Computed values

Compound & Symmetry & Method & Calculated onset above band gap [eV] & Onset of direct absorption at 10 per μm [eV] & Direct absorption at 589 nm [per μm] & Efficiency of an ideal solar cell 0.5 μm thick by direct absorption [%] \\
\hline
HgZrI$_2$ & R3m & r2SCAN+rVV10 shifted to the HSE06 gap & 0.77 & 1.71 & 56 & 12.6 \\
CsSi & I4$_1$/acd & r2SCAN shifted to the HSE06 gap & 0.10 & 2.26 & 6.8 & 24.6 \\